DFT results

When Pt₂CuGa [I4/mmm] is calculated with PET-OMAD-S (machine-learned potential) (remark: without LO-TO splitting), the highest-frequency Γ mode without LO–TO splitting is 209 cm⁻¹.

We ran PBEsol on Ba₂BiNbO₆ [R3̄] (-2% biaxial strain in the (0001) plane) (remark: without LO-TO splitting) and found that its highest-frequency Γ mode without LO–TO splitting is 763 cm⁻¹.

We ran PBEsol on Ta₃Nb₄ [I4/mmm] (-2.4% biaxial strain in the (001) plane) (remark: without LO-TO splitting) and found that its highest-frequency Γ mode without LO–TO splitting is 212 cm⁻¹.

When ordered Cs₀.₅Rb₁.₅Te [P4̄m2] is calculated with SevenNet-l3i5 (machine-learned potential) (remark: without LO-TO splitting), the highest-frequency Γ mode without LO–TO splitting is 74 cm⁻¹.

When ZnCd₃S₃Se [P3m1] (at 1 GPa) is calculated with PBEsol (remark: without LO-TO splitting), the highest-frequency Γ mode without LO–TO splitting is 309 cm⁻¹.

When NaInZrSe₃ [P2₁/m] is calculated with PET-OMat-S (machine-learned potential) (remark: without LO-TO splitting), the highest-frequency Γ mode without LO–TO splitting is 220 cm⁻¹.

When TlBiSTe [R3m] is calculated with LDA (remark: without LO-TO splitting), the highest-frequency Γ mode without LO–TO splitting is 173 cm⁻¹.

When TiAg₂ [I4/mmm] is calculated with PET-OMat-S (machine-learned potential) (remark: without LO-TO splitting), the highest-frequency Γ mode without LO–TO splitting is 211 cm⁻¹.

When PtAg₃ [Pm3̄m] (+2% uniaxial strain along [001], other dimensions held) is calculated with vdW-DF2 (remark: without LO-TO splitting), the highest-frequency Γ mode without LO–TO splitting is 134 cm⁻¹.

When Cs2TiCl4Br2 [C2/m] (on the lattice of Cs2HfCl4Br2) is calculated with PBEsol (remark: without LO-TO splitting), the highest-frequency Γ mode without LO–TO splitting is 322 cm⁻¹.

We ran PBEsol on sodium orthovanadate [P4̄3m] (remark: without LO-TO splitting) and found that its highest-frequency Γ mode without LO–TO splitting is 815 cm⁻¹.

We ran r2SCAN+rVV10 on SnCdTe₂ [P3m1] (+3% biaxial strain in the (0001) plane) (remark: without LO-TO splitting) and found that its highest-frequency Γ mode without LO–TO splitting is 170 cm⁻¹.

We ran HSE06 on Pt₅InP [P4/mmm] (remark: without LO-TO splitting) and found that its highest-frequency Γ mode without LO–TO splitting is 335 cm⁻¹.

When Al₄N₃P [Pmm2] is calculated with HSEsol (remark: without LO-TO splitting), the highest-frequency Γ mode without LO–TO splitting is 715 cm⁻¹.

We ran r2SCAN on CsRb2K2H5 [C2/m] (remark: without LO-TO splitting) and found that its highest-frequency Γ mode without LO–TO splitting is 733 cm⁻¹.

When Nb3Rh [Pm-3n] (+0.5% uniaxial strain along [110]) is calculated with PBEsol (remark: without LO-TO splitting), the highest-frequency Γ mode without LO–TO splitting is 281 cm⁻¹.